| formula | symmetry | functional | mean density of states in a window of roughly ±0.2 eV centred on E_F [states/eV per atom] | average Fermi velocity [10⁵ m/s] |
|---|---|---|---|---|
| TiWAl₂ | Pmmm | DFT-PBEsol | 0.520 | 4.189 |